MACE-MPA-0+D3(BJ) (machine-learned potential) predicts that HgZnTe2 (P3m1) (in the CdZnTe2 lattice) has a lowest zone-center optical phonon frequency (negative if imaginary) of 30.04 cm^-1.
DFT-PBE predicts that CoTaSi2 (Pmmm) has a lowest zone-center optical phonon frequency (negative if imaginary) of -155.7 cm^-1.